Calculated properties

Task: estimate the r2SCAN with HSE06 band edges result for Ni on Cd's site in zinc-blende CdS in F-43m (remark: this method missed its lab check on levels).
Answer: zero-phonon line energy E<sub>ZPL</sub> for capture of an electron by the defect with charge +1 1.63 eV, reorganisation energy λ for electron capture by a centre of charge +1 0.31 eV, average phonon energy for electron capture in charge state +1 31 meV, lower limit of the Huang-Rhys parameter for electron capture at q = +1 9.9, classical nonradiative multiphonon (NMP) barrier for electron capture in charge state +1 1.42 eV and emission FWHM at 300 K for electron capture in charge state +1 0.31 eV

Task: estimate the ωB97M-V/C-PCM//B3LYP-D4 with no outer waters result for the substitution step from [Sn(OH)<sub>4</sub>(H<sub>2</sub>O)<sub>2</sub>] + NH<sub>2</sub>OH to [Sn(NH<sub>2</sub>OH)(OH)<sub>4</sub>(H<sub>2</sub>O)] + H<sub>2</sub>O in water (ligand, in any protonation state: hydroxylamine) (remark: not checked against measurements, and ωB97M-V/SMD's mean absolute error on binding constants is 8.1 log units).
Answer: log_10 K (25 °C) 3.2

Q: What does DFT-HSE06 give for In substituting for Mo in 2H-MoSe<sub>2</sub> (chemical potentials referenced to the elemental phases) (remark: a hybrid suits this metal reservoir poorly; not checked against measurements)?
A: The defect formation energy E^f for a mid-gap Fermi level is 4.32 eV, the thermodynamically stable charge state at E<sub>F</sub> = E<sub>VBM</sub> + E<sub>g</sub>/2 is -1 e, the formation energy in the 0 charge state with the Fermi level at the valence band maximum is 4.51 eV, the formation energy in the -1 charge state with the Fermi level at the valence band maximum is 5.03 eV and the formation energy in the -2 charge state with the Fermi level at the valence band maximum is 6.15 eV.

Q: What does r2SCAN-D4//ωB97X-D3(BJ) give for the gas-phase protolysis Nb((CH3)3CN)(N(CH3)2)3 + HCOOH → Nb((CH3)3CN)(N(CH3)2)2(HCOO) + HN(CH3)2 (remark: the same calculation in ωB97M-V missed its lab check on transition metals' reaction enthalpies)?
A: The heat of reaction ΔH at 298 K is -87.9 kJ/mol.

Task: estimate the RPBE-D3//r2SCAN+rVV10 result for CO adsorbed on amorphous Si2N2O with 1.7 NH2, 3.4 OH and 3.4 NH per nm² (coverage 0.85 per nm², intact) (remark: not checked against measurements; one small patch, and a learned potential made the glass; the surface is metastable, as it has a lower form; at best metastable, as a reacted form is lower in r2SCAN+rVV10).
Answer: adsorption energy, defined as E(adsorbate/surface) − E(surface) − E(free adsorbate) -0.22 eV

Q: What does ωB97X-D3(BJ) give for gaseous ZrCl3 (name: zirconium trichloride)?
A: The q<sub>Hirshfeld</sub>(Zr) is 0.58 e, the Hirshfeld (stockholder) charge of each Cl atom is -0.19 e, the Hirshfeld spin on Zr is 0.96 and the per-atom Cl Hirshfeld spin population is 0.01.

Task: estimate the rev-vdW-DF2 result for CH<sub>2</sub>C_ad → CHC_ad + H_ad on TiSi<sub>2</sub>(021) (C49 phase, Si termination, axes b > c > a).
Answer: C-H bond length in the transition state (breaking bond) 1.60 Å, ν<sub>imag</sub> of the transition state (magnitude, slab frozen) 969 cm-1, net QTAIM charge on the adsorbate in the transition state -2.05 e and zero-point energy contribution to the forward activation barrier -0.15 eV

Q: What does r2SCAN-D4/SMD//B3LYP-D4 with no outer waters give for the aqueous conversion of [Cu(NO3)2(H2O)4] (octahedral, doublet, ligand bound by 2 O) to [Cu(NO3)2(H2O)2] (square planar, doublet, ligand bound by 2 O) (balanced by liquid water; ligand, in any protonation state: nitrate) (remark: not checked against measurements)?
A: The standard ΔG at 25 °C is -0.4 kJ/mol.